Computed values

formula  functional  remark  result
gas-phase reaction P(iBu)Cl2 → PCl2 + iBu  CCSD(T)//PBE0-D3(BJ)  -  BDE_298 288.9 kJ mol⁻¹
the gas-phase reaction Mo(OEt)4 → Mo(OEt)3 + OEt  ωB97M-V//PBE0-D3(BJ)  not checked against measurements  BDE_298 309.1 kJ mol⁻¹; G(products) − G(reactants) at 298 K and 1 bar 253 kJ mol⁻¹; G(products) − G(reactants) at 500 K and 1 bar 213 kJ mol⁻¹; G(products) − G(reactants) at 700 K and 1 bar 174 kJ mol⁻¹